Calculated properties

Crystal & Space group & Case & Theory & CQ(¹¹⁵In) [MHz] & Voronoi spin population of the atom [electrons] \\
\hline
bixbyite indium sesquioxide & #206 & chromium replacing indium, charge +2, spin 1/2, on the In site with 6 O at a mean 2.19 Å, about C2 symmetry, nucleus: In with 5 O at 2.14 to 2.17 Å, 3.47 Å from the atom with the most spin, mean of 2 alike & PBEsol on HSE06 geometries & 242 & 0.002 \\